Calculated properties

binary-encounter-Bethe (BEB) theory on G0W0 levels//ωB97X-D3(BJ) predicts that gaseous GeCpCl3 (name: trichloro(cyclopentadienyl)germane) (remark: this method missed its lab check) has a peak total electron-impact ionization cross section of 24.8 Å². DFT (r2SCAN) predicts that Sr replacing Zr in baddeleyite (ZrO2) (M_tot = 1 μ_B at q = -1, M_tot = 0 μ_B at q = -2) (remark: one charge is never the lowest (negative U); from an extrapolated curve; such values missed their lab check) has a relaxation energy (charge -1, from the geometry of charge -2) of 0.96 eV and a Huang Rhys factor (charge -1, from the geometry of charge -2) of 25. BEEF-vdW on rev-vdW-DF2 geometries predicts that an ordered monolayer of the carboxylic acid C12H24O3 (R-COOH → RCOO* + H*, R = 11-hydroxyundecyl, H* on a surface anion) on bare rutile TiO2(110) (3.49 molecules per nm², 2 per cell) (remark: not checked against measurements; sensitive to the slab's thickness) has a reaction energy per molecule (from the uncoated surface and the gas, negative if favourable) of -1.98 eV. r2SCAN ΔSCF on HSE06 geometries predicts that a Si atom (bonded to 3 O at 1.59 to 1.60 Å and 1 F at 1.61 Å; bonded to the added F; 3.4 Å into the amorphous SiO2 from the interface) at an O vacancy with added 2 F (charge 0; 1.8 Å into the amorphous SiO2 from the interface) in a stack of simulation model 2 of a non-crystalline SiO2 layer over non-crystalline InGaZnO4 (remark: atoms' shifts narrowly missed their lab check; one small model of the interface; the frozen core made Si's shifts 12% too large in test molecules) has a core-level Si 2p binding-energy shift (relative to the same atom without the defect) of 1.10 eV. optB88-vdW//rev-vdW-DF2 predicts that CHCHCHCHCH* + O* → CHCHCHCHC* + OH* on Pt(111) (remark: the same calculation in rev-vdW-DF2 missed its lab check) has an activation barrier from the separately adsorbed reactants of 1.31 eV. DFT (r2SCAN) predicts that an O atom (bonded to 1 In and 3 Zn; 3.35 Å from the defect) at an O vacancy holding two H (charge 0; as two H on metals; the missing O was bonded to 1 Ga and 3 Zn; nearest metals Ga at 1.6 Å, Zn at 2.1 Å, Zn at 2.2 Å, Zn at 2.7 Å and Zn at 3.4 Å) in In-Ga-Zn oxide (amorphous, 1:3:6 metal atomic ratio) (remark: such values missed their lab check; a learned potential made the glass) has a quadrupole coupling C_Q of ¹⁷O of -1.16 MHz and a field-gradient asymmetry η of 0.32. r2SCAN+rVV10//rev-vdW-DF2 predicts that SiH4* dissociation into SiH3* and H* on the Si-terminated (112) surface of tetragonal WSi2 with 16.9 preadsorbed F atoms per nm² (slab cell with a surface area of 1.24 nm²) (remark: the same calculation in rev-vdW-DF2 missed its lab check on clean surfaces' barriers; the surface itself rearranges; the layer has a lower arrangement that the search missed; the layer rearranges into a higher form than its reference, and a lower one may exist; may include a further rebuilding of the surface) has an activation barrier from the adsorbed reactant of 1.75 eV. harmonic transition-state theory on RPBE//rev-vdW-DF2 gives RhCl(PF3)2* + Al* → Rh(PF3)2* + AlCl* on Rh(100) (remark: a ligand is bound by another atom than usual; the barrier may be far too high, as the path may not begin at the reactant's lowest pose) a log10 of the backward rate constant in s⁻¹ (300 °C, per site at unit coverages) of 5.0. DFT (r2SCAN) predicts that an O atom (bonded to 1 In, 1 Ga and 2 Zn; 2.41 Å from the defect) at an O vacancy holding one H (charge -1; as H on metal; the missing O was bonded to 2 In, 1 Ga and 1 Zn; nearest metals In at 1.8 Å, In at 2.2 Å, Ga at 2.4 Å, Zn at 2.8 Å and Zn at 3.4 Å) in In-Ga-Zn oxide (amorphous, 2:1:3 metal atomic ratio) (remark: not checked against measurements; a learned potential made the glass; it may ionize in a larger cell; metals trap two of the electrons, and in HSE06 such forms are almost never as stable as charge +1; includes a lasting rearrangement of the glass; without the cell's charged background, about 0.2 eV higher per unit of positive charge; with the core hole its sign may differ) has an initial-state O 1s binding-energy shift (relative to its element's mean in the defect-free film) of 0.51 eV and an initial-state O 1s binding-energy shift (relative to the same atom without the defect) of 0.40 eV. HSE06 ΔSCF on r2SCAN+rVV10 geometries gives a surface Zn atom (bonded to 3 S, and to N of the adsorbate; 0.2 Å below the adsorbate-free surface's top heavy atom) beside intact adsorbed pyridine on bare zinc-blende ZnS(110) (coverage 0.82 per nm²) (remark: its lab check passed, but had no case like this; its calibration, in a metal, may not carry over) a core-level Zn 2p3/2 binding energy (from the vacuum level of the adsorbate-free surface, calibrated to one measured line) of 1027.08 eV. DD-r2SCAN predicts that As replacing O in alpha-Al2O3 [R-3c] (total spin moment of 0 μB in the +3 charge state and 1 μB in the +2 charge state, with a metastable structure in the +2 charge state) (remark: it has rearranged away from the named sites; one charge is never the lowest (negative U); such values missed their lab check) has an emission width at 0 K (electron capture at charge +3) of 0.68 eV and an emission width at 0 K (hole capture at charge +2) of 0.72 eV. r2SCAN+rVV10 predicts that a 2-atom Cu cluster on θ-TaN(0001) terminated by one monolayer of NH in the next N positions (non-reacted adsorption configuration) (remark: this method missed its lab check; the program warned about an electronic state; the slab's magnetism may be an artefact; an idealized termination) has an energy of the heaped or upright form less the flat-lying form of 0.17 eV. hybrid DFT (HSE06) predicts that a Be–S defect pair (Be_Al–S_N) in wurtzite AlN (charge +1, spin 1/2, about Cs symmetry, nucleus: Al with 4 N at 1.89 to 1.90 Å, 2.85 Å from the atom with the most spin) (remark: the isotropic part lacks core polarization) has a principal ²⁷Al hyperfine value (smallest in size) of 6.15 MHz, a principal ²⁷Al hyperfine value (middle in size) of 6.16 MHz and a principal ²⁷Al hyperfine value (largest in size) of 7.39 MHz. DFT (r2SCAN) gives the 24 In atoms in In-Ga-Zn oxide (amorphous, 2:3:1 metal atomic ratio) (undefected host, quenched structure no. 4) (remark: such values missed their lab check, which had only other elements; a learned potential made the glass) a mean size of the quadrupole coupling C_Q of ¹¹⁵In (over all) of 219 MHz, a mean size of the quadrupole coupling C_Q of ¹¹⁵In (over the 17 bonded to 5 O) of 222 MHz and a mean size of the quadrupole coupling C_Q of ¹¹⁵In (over the 6 bonded to 6 O) of 194 MHz. r2SCAN ΔSCF predicts that an O atom (neighbours Zn at 1.92 Å (which has 3 O), Ga at 1.93 Å (4 O), Zn at 2.11 Å (5 O), In at 2.17 Å (6 O); 2.55 Å from the defect) at an O vacancy holding one H (charge -1; as H on metal; the missing O was bonded to 1 In, 1 Ga and 2 Zn; nearest metals In at 1.7 Å, Zn at 2.1 Å, Zn at 2.2 Å, Ga at 2.6 Å and Ga at 3.5 Å) in In-Ga-Zn oxide (amorphous, 1:1:2 metal atomic ratio) (remark: not checked against measurements; a learned potential made the glass; metals trap two of the electrons, and in HSE06 such forms are almost never as stable as charge +1; without the cell's charged background, about 0.2 eV higher per unit of positive charge) has a core-level O 1s binding-energy shift (relative to its element's mean in the defect-free film) of -0.22 eV. r2SCAN+rVV10 on rev-vdW-DF2 geometries gives an ordered monolayer of the thiol C4H10S (R-SH → RS* + ½ H2, R = butyl) on bare RuAl(110) (3.99 molecules per nm², 1 per cell) (remark: not checked against measurements; r2SCAN+rVV10's magnetism here may be an artefact) a reaction energy per molecule (from the uncoated surface and the gas, negative if favourable) of -2.58 eV and a work function of the uncoated surface of 4.81 eV. rev-vdW-DF2 predicts that AlHCp adsorbed on Al-terminated NiAl(100) (remark: this method missed its lab check; an adsorbate's ring lies on the surface, and has nearly left its metal) has a formation energy (against Al(s), CH4(g) and H2(g)) of 3.59 eV. r2SCAN+rVV10 on rev-vdW-DF2 geometries gives an ordered monolayer of the carboxylic acid C13H10O2 (R-COOH → RCOO* + ½ H2, R = biphenyl-4-yl) on adsorbate-free Ag(111) surface (grafting density 3.47 molecules/nm², 1 per simulation cell) (remark: not checked against measurements) a reaction energy per molecule (from the uncoated surface and the gas, negative if favourable) of -1.12 eV and a work function of the uncoated surface of 4.51 eV. r2SCAN+rVV10 gives a 3-atom Co cluster on TiN(111), with a full layer of O in the places of the next N, and H on one O in three (lowest heaped or upright form) (remark: an idealized termination) a shortest Co-Co distance within the cluster of 2.23 Å, a shortest distance to a surface O atom of 1.98 Å, a net Bader charge on the cluster of 0.88 e, a net Hirshfeld spin moment on the cluster of 6.0 μB and an adhesion energy against the free cluster frozen in this shape (positive if bound) of 2.98 eV. HSE06 on r2SCAN geometries gives an O atom (of a hydroxyl; neighbours Zn at 1.94 Å (which has 4 O), Zn at 1.95 Å (3 O); H at 0.976 Å; 0.98 Å from the defect) at interstitial H (charge -1; as a hydroxyl; nearest metals Zn at 2.5 Å, Zn at 2.6 Å, Ga at 2.6 Å, Zn at 2.7 Å and Zn at 3.0 Å) in In-Ga-Zn oxide (amorphous, 5:1:6 metal atomic ratio) (remark: such values missed their lab check; a learned potential made the glass; it may ionize in a larger cell; metals trap two of the electrons, and in HSE06 such forms are almost never as stable as charge +1; includes a lasting rearrangement of the glass) a quadrupole coupling C_Q of ¹⁷O of -5.66 MHz and a field-gradient asymmetry η of 0.71. RPBE gives an ordered substitutional alloy with Si occupying 1/16 of the Ge sites in Ge [Fd-3m] (neutral Ge15Si supercell, space group R3m, uniaxial tension along [111], all other stress components relaxed) a true tensile stress (at 1% tensile strain) of 1.20 GPa, a true tensile stress (at 2.5% tensile strain) of 2.91 GPa, a true tensile stress (at 5% tensile strain) of 5.36 GPa, a true tensile stress (at 7.5% tensile strain) of 7.46 GPa, a true tensile stress (at 10% tensile strain) of 9.28 GPa and a true tensile stress (at 12.5% tensile strain) of 10.5 GPa. optB86b-vdW on r2SCAN geometries gives Ir migration by the vacancy mechanism in ScAl [Pm-3m] (on Sc's site, paired with a vacancy of Sc, rich limits set by the pure elements or spontaneous vacancies, ignoring other compounds) (remark: the same calculation in r2SCAN missed its lab check; may not be converged with the cell's size; diffusion in real samples may be far faster) an activation energy of diffusion with equilibrium vacancies (Sc-rich) of 2.23 eV and an activation energy of diffusion with equilibrium vacancies (Al-rich) of 1.28 eV. RPBE on rescaled r2SCAN geometries gives an isolated 3.1 nm thick (0001) slab of Al3Ir [P63/mmc] (conduction along [11-20] at 300 K, slab of 24 atomic layers cleaved to leave Al 1.32 Å above the underlying Al/Ir plane on each face) (remark: not checked against measurements) a ballistic conductance per width (Fermi level shifted by -0.2 eV) of 12.3 G₀/nm, a ballistic conductance per width (Fermi level shifted by -0.1 eV) of 12.3 G₀/nm, a ballistic conductance per width (Fermi level shifted by +0.1 eV) of 12.1 G₀/nm and a ballistic conductance per width (Fermi level shifted by +0.2 eV) of 11.7 G₀/nm. rev-vdW-DF2 gives the elementary step *Mo(acac)2 → *Mo(acac) + *acac on the Mo(111) facet (acac: acetylacetonate) (remark: this method puts whole depositions too far uphill) a reaction energy (each species adsorbed separately) of -0.21 eV. r2SCAN+rVV10 predicts that the polar Pca2₁ phase of Hf0.75Zr0.25O2 with 6.25 cat.% Ge (zero stress, single Hf23Zr7Ge2O64 SQS cell, homogeneous polarization switching with polar and spacer layers interchanged) (remark: this method missed its lab check; another path to the same state is lower; real films switch at far lower fields) has an intrinsic coercive field from the path's steepest slope (forward) of 10.2 MV/cm and an intrinsic coercive field from the path's steepest slope (backward) of 10.7 MV/cm. ωB97X-D3(BJ) gives the formation of MoH(CH2CHCHCH2)2(SiHCl2) from Mo(CH2CHCHCH2)2 and SiH2Cl2 by gas-phase oxidative addition (remark: the bond is only partly broken in the product) a reaction entropy at 298 K and 1 bar of -200.0 J/(mol K) and a zero-point contribution to the reaction enthalpy of 13.4 kJ/mol. r2SCAN+rVV10 gives adsorbed (CH3)3In on a bare GaSb(110) surface (coverage 0.63 per nm², reacted: split into InC2H6 (on Sb) and CH3 (on Ga), 1 In-C bond opened) a net Bader charge on the adsorbate's original atoms of -0.11 e and a vacuum level shift on adsorption of -0.34 eV. optB88-vdW//rev-vdW-DF2 gives the reaction Al(CH3)2Cl* → Al(CH3)Cl* + CH3* on Al-terminated Al3Ta(110) precovered with 8.6 CH3O per nm² (1.4 nm² cell) (remark: the same calculation in rev-vdW-DF2 missed its lab check on clean surfaces' barriers; an adsorbed state may be short-lived; the layer has a lower arrangement that the search missed; the surface itself rearranges; the layer rearranges into a higher form than its reference, and a lower one may exist) an activation barrier from the adsorbed reactant of 1.49 eV. LAK on r2SCAN geometries predicts that an H atom (neighbours In at 1.87 Å (which has 4 O), In at 1.90 Å (5 O); nearest O at 2.32 and 2.37 Å) at an O vacancy with one H 3.6 Å away (charge -1; as H on metal; the missing O was bonded to 3 In and 1 Ga; the metals nearest to the vacant site are Zn at 1.5 Å, Ga at 1.6 Å, In at 2.5 Å, Zn at 2.8 Å and Zn at 3.5 Å) in In-Ga-Zn oxide (amorphous, 3:1:2 metal atomic ratio) (remark: such values missed their lab check, which had only other elements; a learned potential made the glass; it may ionize in a larger cell; metals trap two of the electrons, and in HSE06 such forms are almost never as stable as charge +1) has a quadrupole coupling C_Q of ²H of 0.052 MHz and a field-gradient asymmetry η of 0.44. ωB97M-V//r2SCAN+rVV10 gives the reaction Al(C2H5)* + F* + Zn(C2H5)2(g) → Al(C2H5)2* + ZnF(C2H5)(g) at a top Al atom (originally bonded to 6 F) on sixfold-coordinated site on the α-AlF3 (01-12) surface (1.92 nm² slab cell) (remark: not checked against measurements; a state may be metastable) a reaction energy of the ligand's uptake of 2.13 eV. DFT (r2SCAN) gives S-for-Cu substitution at the coincidence-site-lattice interface of θ-CuAl2(001) (Al-terminated) and TaN(0001) (WC-type, N-terminated) (1 solute per 1.08 nm², 3:15 surface unit cell match, twist angle 15°, TaN strain 0.1% and -3.7%) (remark: this method missed its lab check; an idealized interface, with no sites tried inside the TaN; the conductor would break within itself first; the fracture surfaces are metastable) a Rice-Wang change in the work of separation per solute atom (negative if embrittling) (solute on the CuAl2 fracture surface) of -1.16 eV and a change in the work of separation per area (solute on the CuAl2 fracture surface) of -0.17 J/m². LDA on PBEsol geometries predicts that a-Ta72C18N10 (formed by rapid cooling of the melt) (remark: a learned potential made the glass) has a density of states at the Fermi level of 0.54 states/(eV atom).